First-principles data

hybrid DFT (HSE06) predicts that tin-site iridium (Ir_Sn) in rutile tin(IV) oxide (charge +1, spin 1, about D2h symmetry, nucleus: Sn with 6 O at 2.06 to 2.08 Å, 5.87 Å from the atom with the most spin, mean of 4 alike) (remark: the isotropic part lacks core polarization) has a smallest-magnitude principal value of the ¹¹⁹Sn hyperfine tensor of 2.19 MHz, an A(¹¹⁹Sn) principal value (middle in magnitude) of 3.18 MHz and a largest-magnitude principal value of the ¹¹⁹Sn hyperfine tensor of 3.19 MHz.